Calculated properties

compound  space group  method  result
Ra2DyCu2CoO7  Pmmm  r2SCAN+U  DOS effective mass md* of the conduction band 1.8 m₀; effective DOS Nc (T = 300 K) 5.9e+19 cm^-3; energy separation to the next conduction band of the same spin 0.01 eV; hole effective mass mp* 0.58 m₀; hole density-of-states effective mass 2.9 m₀; effective density of states for holes at T = 300 K 1.2e+20 cm^-3
tetragonal CaTcO4  No. 88  DFT (r2SCAN)  DOS effective mass md* of the conduction band 5.1 m₀; effective DOS Nc (T = 300 K) 2.9e+20 cm^-3; energy separation to the next conduction band of the same spin 0.40 eV; hole effective mass mp* 8.6 m₀; hole density-of-states effective mass 17 m₀; effective density of states for holes at T = 300 K 1.8e+21 cm^-3
monoclinic SrSc(PO4)2  No. 12  DFT (r2SCAN)  DOS effective mass md* of the conduction band 1.8 m₀; effective DOS Nc (T = 300 K) 6e+19 cm^-3; energy separation to the next conduction band of the same spin 4.31 eV; spin splitting between the conduction band edges 4.05 eV; hole effective mass mp* 2.2 m₀; hole density-of-states effective mass 2.7 m₀
cubic NaLi2Bi  No. 225  DFT (r2SCAN)  DOS effective mass md* of the conduction band 0.60 m₀; effective DOS Nc (T = 300 K) 1.2e+19 cm^-3; energy difference between the first and second conduction bands 1.85 eV; hole effective mass mp* 0.37 m₀; hole density-of-states effective mass 1.4 m₀; effective density of states for holes at T = 300 K 4.2e+19 cm^-3
cubic BaSrMgWO6  No. 216  DFT (r2SCAN)  DOS effective mass md* of the conduction band 3.3 m₀; effective DOS Nc (T = 300 K) 1.5e+20 cm^-3; energy difference between the first and second conduction bands 0.60 eV; hole effective mass mp* 2.1 m₀; hole density-of-states effective mass 6.5 m₀; effective density of states for holes at T = 300 K 4.2e+20 cm^-3
Li4PdSnO6  C2  DFT (r2SCAN)  DOS effective mass md* of the conduction band 3.1 m₀; effective DOS Nc (T = 300 K) 1.4e+20 cm^-3; energy difference between the first and second conduction bands 0.24 eV; hole effective mass mp* 3.2 m₀; hole density-of-states effective mass 6.8 m₀; effective density of states for holes at T = 300 K 4.5e+20 cm^-3
triclinic C3H12N12O3  No. 2  r2SCAN+rVV10  DOS effective mass md* of the conduction band 15 m₀; effective DOS Nc (T = 300 K) 1.4e+21 cm^-3; energy difference between the first and second conduction bands 0.00 eV; hole effective mass mp* 17 m₀; hole density-of-states effective mass 14 m₀; effective density of states for holes at T = 300 K 1.3e+21 cm^-3
CsRbAgCl3  P21/m  r2SCAN+rVV10  DOS effective mass md* of the conduction band 0.78 m₀; effective DOS Nc (T = 300 K) 1.7e+19 cm^-3; energy difference between the first and second conduction bands 1.58 eV; hole effective mass mp* 5.3 m₀; hole density-of-states effective mass 9.1 m₀; effective density of states for holes at T = 300 K 6.9e+20 cm^-3
monoclinic CaGa2S4  No. 14  DFT (r2SCAN)  DOS effective mass md* of the conduction band 1.2 m₀; effective DOS Nc (T = 300 K) 3.2e+19 cm^-3; energy difference between the first and second conduction bands 0.00 eV; hole effective mass mp* 3.3 m₀; hole density-of-states effective mass 3.3 m₀; effective density of states for holes at T = 300 K 1.5e+20 cm^-3
tetragonal Ag2CoBr4  No. 121  r2SCAN+U+rVV10  DOS effective mass md* of the conduction band 0.46 m₀; effective DOS Nc (T = 300 K) 7.9e+18 cm^-3; energy separation to the next conduction band of the same spin 0.17 eV; hole effective mass mp* 2.7 m₀; hole density-of-states effective mass 2.6 m₀; effective density of states for holes at T = 300 K 1.1e+20 cm^-3
orthorhombic Sc3GaS6  No. 36  DFT (r2SCAN)  DOS effective mass md* of the conduction band 2.6 m₀; effective DOS Nc (T = 300 K) 1.1e+20 cm^-3; energy difference between the first and second conduction bands 0.00 eV; hole effective mass mp* 0.72 m₀; hole density-of-states effective mass 1.3 m₀; effective density of states for holes at T = 300 K 3.7e+19 cm^-3
monoclinic RbCuVCl6  No. 5  r2SCAN+U+rVV10  DOS effective mass md* of the conduction band 5.9 m₀; effective DOS Nc (T = 300 K) 3.6e+20 cm^-3; energy separation to the next conduction band of the same spin 0.53 eV; spin splitting between the conduction band edges 1.84 eV; hole effective mass mp* 14 m₀; hole density-of-states effective mass 8.1 m₀
monoclinic Li2ThTe3  No. 12  r2SCAN+rVV10  DOS effective mass md* of the conduction band 0.81 m₀; effective DOS Nc (T = 300 K) 1.8e+19 cm^-3; energy difference between the first and second conduction bands 0.36 eV; hole effective mass mp* 0.87 m₀; hole density-of-states effective mass 1.9 m₀; effective density of states for holes at T = 300 K 6.4e+19 cm^-3
orthorhombic MgZnO2  No. 26  DFT (r2SCAN)  DOS effective mass md* of the conduction band 0.31 m₀; effective DOS Nc (T = 300 K) 4.2e+18 cm^-3; energy difference between the first and second conduction bands 3.97 eV; hole effective mass mp* 2.8 m₀; hole density-of-states effective mass 6.0 m₀; effective density of states for holes at T = 300 K 3.6e+20 cm^-3
monoclinic Ba2Cu2ZrS5  No. 12  DFT (r2SCAN)  DOS effective mass md* of the conduction band 0.84 m₀; effective DOS Nc (T = 300 K) 1.9e+19 cm^-3; energy difference between the first and second conduction bands 1.31 eV; hole effective mass mp* 0.81 m₀; hole density-of-states effective mass 0.87 m₀; effective density of states for holes at T = 300 K 2e+19 cm^-3
K2NiNp3O12  C2/m  DFT (r2SCAN)  DOS effective mass md* of the conduction band 22 m₀; effective DOS Nc (T = 300 K) 2.7e+21 cm^-3; energy separation to the next conduction band of the same spin 0.00 eV; spin splitting between the conduction band edges 0.03 eV; hole density-of-states effective mass 21 m₀; effective density of states for holes at T = 300 K 2.4e+21 cm^-3
CdMnSnCl6  P-31c  r2SCAN+U+rVV10  DOS effective mass md* of the conduction band 2.5 m₀; effective DOS Nc (T = 300 K) 9.9e+19 cm^-3; energy separation to the next conduction band of the same spin 0.10 eV; hole effective mass mp* 1.1 m₀; hole density-of-states effective mass 1.7 m₀; effective density of states for holes at T = 300 K 5.5e+19 cm^-3
LiAcSbH  P3m1  DFT (r2SCAN)  DOS effective mass md* of the conduction band 0.35 m₀; effective DOS Nc (T = 300 K) 5.1e+18 cm^-3; energy difference between the first and second conduction bands 1.59 eV; hole effective mass mp* 1.4 m₀; hole density-of-states effective mass 1.4 m₀; effective density of states for holes at T = 300 K 4.2e+19 cm^-3
rhombohedral Ba2AcNbO6  No. 148  DFT (r2SCAN)  DOS effective mass md* of the conduction band 2.6 m₀; effective DOS Nc (T = 300 K) 1.1e+20 cm^-3; energy difference between the first and second conduction bands 0.18 eV; hole effective mass mp* 2.2 m₀; hole density-of-states effective mass 10 m₀; effective density of states for holes at T = 300 K 8.2e+20 cm^-3
tetragonal SnGeSi2  No. 122  DFT (r2SCAN)  DOS effective mass md* of the conduction band 0.56 m₀; effective DOS Nc (T = 300 K) 1.1e+19 cm^-3; energy difference between the first and second conduction bands 0.20 eV; hole effective mass mp* 0.26 m₀; hole density-of-states effective mass 0.76 m₀; effective density of states for holes at T = 300 K 1.7e+19 cm^-3
orthorhombic TlCo2PaO6  No. 63  r2SCAN+U  DOS effective mass md* of the conduction band 23 m₀; effective DOS Nc (T = 300 K) 2.7e+21 cm^-3; energy separation to the next conduction band of the same spin 0.00 eV; hole effective mass mp* 7.1 m₀; hole density-of-states effective mass 9.6 m₀; effective density of states for holes at T = 300 K 7.5e+20 cm^-3
NiWO4  C2/m  r2SCAN+U  DOS effective mass md* of the conduction band 4.7 m₀; effective DOS Nc (T = 300 K) 2.5e+20 cm^-3; energy separation to the next conduction band of the same spin 0.03 eV; spin splitting between the conduction band edges 0.28 eV; hole effective mass mp* 4.5 m₀; hole density-of-states effective mass 5.0 m₀
rhombohedral Ra2PBr  No. 166  r2SCAN+rVV10  DOS effective mass md* of the conduction band 1.1 m₀; effective DOS Nc (T = 300 K) 3.1e+19 cm^-3; energy difference between the first and second conduction bands 1.94 eV; hole effective mass mp* 6.6 m₀; hole density-of-states effective mass 14 m₀; effective density of states for holes at T = 300 K 1.3e+21 cm^-3
monoclinic CsBeVTe3  No. 11  r2SCAN+rVV10  DOS effective mass md* of the conduction band 2.4 m₀; effective DOS Nc (T = 300 K) 9.5e+19 cm^-3; energy separation to the next conduction band of the same spin 0.00 eV; spin splitting between the conduction band edges 0.98 eV; hole effective mass mp* 0.44 m₀; hole density-of-states effective mass 0.58 m₀